PBEsol run on TaMn2Al (#225), (110) surface plane, thickness t = 6.3 Å finished: electronic DOS in a window of about ±0.2 eV centered on the Fermi energy = 0.944 states/eV per atom, spin polarisation in the vicinity of the Fermi level = -32.86 %, largest local spin magnetic moment μ_spin = 2.273 μB
PBE run on NiCuAl (#44), Al_Cu× defect, 27 atoms per supercell, pure elements as reference (remark: doubtful) finished: E_form = -0.39 eV
r2SCAN run on shandite-type Co3In2S2, N_i× defect, 28 atoms per supercell, pure elements as reference finished: E_form = 0.59 eV
r2SCAN run on Au2CuSn3 (#164), (10-10) surface plane, thickness t = 3.7 Å finished: electronic DOS in a window of about ±0.2 eV centered on the Fermi energy = 0.490 states/eV per atom
PBEsol run on antifluorite dilithium selenide, (111) surface plane, thickness t = 10.3 Å finished: theoretical minimum vertical band gap = 3.165 eV
HSE06@PBE run on Bi3SbTe6 (#6), two-dimensional (2D) nanosheet, 2L finished: E_vac − E_CBM = 4.19 eV
LDA run on Ga3PO7 (#160), O_i× defect, 33 atoms per supercell, pure elements as reference (remark: doubtful: it includes the strain energy of another functional's geometry) finished: E_form = 1.39 eV
PBE0 run on 3C-carborundum (#216) finished: theoretical band-gap energy = 3.01 eV; vs experimental value: band gap 2.4 eV (beta)
GFN1-xTB (tight binding) run on In3AlN4 (Pm) finished: elastic Debye temperature θD = 318.1 K
PBEsol run on cubic dimagnesium germanide, (311) surface plane, thickness t = 5.8 Å finished: specific surface energy = 1.17 J m-2
LDA run on RbC8 (rubidium graphite) (#191) (remark: doubtful) finished: electronic DOS in a window of about ±0.2 eV centered on the Fermi energy = 0.234 states/eV per atom
PBE run on ZrO2 (Pca21), (010) surface, 5.1 Å film finished: E_vac − E_CBM = 3.94 eV; vs experimental value: ZrO2 (phase not stated): electron affinity 2.4 eV
WC run on MgO (magnesium monoxide), Cu_Mg defect, sublattice concentration 1/16 (remark: doubtful: it includes the strain energy of another functional's geometry) finished: energy of substitution = 5.12 eV
PBEsol run on InB2P2As (#119), B_P× defect, 30 atoms/cell finished: electronic DOS in a window of about ±0.4 eV centered on the Fermi energy = 0.114 states/eV per atom
LDA run on Ga4AlAs5 (#8) finished: shortest interatomic distance = 2.435 Å
PBE run on VTaC2 (#166), Mo_V defect, x_Mo = 25% finished: cell length a = 3.097 Å, c-axis length = 14.96 Å, mean dopant–neighbour distance over the 6 closest atoms = 2.178 Å, change in average atomic volume = 1.734 %